We ran r²SCAN+rVV10 shifted to the HSE06 gap on Cs3NaAu2As2 (Pm) and found that its zero-frequency electronic refractive index is 2.75, its electronic dielectric constant is 7.57, its n at 589 nm is 3.63, its zero-frequency electronic birefringence Δn(0) is 0.524, its birefringence at 589 nm is 1.426 and its lowest photon energy with direct absorption coefficient α_dir ≥ 1 μm⁻¹ is 1.44 eV. When HfInZn₂ (P4/mmm) is calculated with r²SCAN, the DOS at EF is 0.30 per eV per atom. When Co₆Ni₈Pt (R3̄) is calculated with r²SCAN, the worst-axis ρ0λ is 12.6 ×10⁻¹⁶ Ω m² and the transport spin polarization Pt is 46 %. When TlEu2Se3 (Immm) is calculated with r²SCAN+rVV10, the worst-axis ρ0λ is 149 ×10⁻¹⁶ Ω m² and the transport spin polarization Pt is -13 %. We ran r²SCAN on AgAu (I4₁/amd) (remark: metallic, and in good metals electrons carry most of the heat) and found that its electron thermal conductivity ke at 300 K (WF law) is 240 W/(m K), its K/μ is 4.35, its longitudinal speed of sound is 3.38 km/s, its transverse elastic wave velocity vt is 1.42 km/s, its mean acoustic wave velocity is 1.60 km/s, its Debye temperature θD is 184 K and its κL,min is 0.51 W/(m K). We ran r²SCAN+rVV10 shifted to the HSE06 gap on BN (P6₃/mmc) and found that its refractive index at 589 nm (E ⊥ c) is 2.05 and its n (E ∥ c, λ = 589 nm) is 1.62. Measurements on it find a refractive index of 2.1 (hexagonal (h-BN), in the basal plane) and a refractive index of 1.75 (hexagonal (h-BN), along c). When FeLa₄OS₆ (P6₃mc) is calculated with r²SCAN, the Fe magnetic moment is 3.40 μB. When Ca₂Na₃O₆Os (C2/m) is calculated with r²SCAN, the absolute local spin moment on Os including SOC is 1.38 μB. When Na2FeAtO6 (P21/c) is calculated with r²SCAN+U shifted to the HSE06 gap, the calculated onset energy in excess of the band gap Eg is 0.43 eV, the lowest photon energy with direct absorption coefficient α_dir ≥ 10 μm⁻¹ is 2.12 eV, the absorption coefficient at 589 nm from direct transitions is 9.1 per μm and the maximum theoretical PV efficiency for a 0.5-micrometer-thick absorber (direct absorption only) is 20.7 %. When Co₄Sn₁₂Y (Im3̄) is calculated with r²SCAN, the E_form is 0.03 eV per atom. We ran r²SCAN on At₂Li₅N (Immm) and found that its first-neighbor distance r(Li–N) is 1.91 Å and its first-neighbor distance r(Li–At) is 2.98 Å. We ran r²SCAN on GeP₂Pd₈ (C2/m) and found that its Drude plasma energy ħΩ_p is 4.29 eV, its root-mean-square Fermi velocity is 5.37 ×10⁵ m/s, its ρλ is 15.1 ×10⁻¹⁶ Ω m², its minimum plasma frequency is 3.46 eV, its maximum Drude plasma frequency is 4.74 eV and its resistivity × MFP along the best axis is 13.1 ×10⁻¹⁶ Ω m².